Computed values

Formula & System & Method & Remark & Site-to-site variation (1σ) in the Ga 2p core-level shift across the 8 sites where the atom in question is Ga [eV] & Site-to-site variation (1σ) in the In 3d core-level shift across the 18 sites where the atom in question is In [eV] \\
\hline
amorphous InGaZnO4 cooled from the melt at 3 K/ps & metal atom (of those within 4 Å) whose 1s level changes most at interstitial H (charge +1) & r2SCAN ΔSCF & not checked against measurements; a learned potential made the glass; some sites include a lasting rearrangement of the glass & 0.33 & 0.23 \\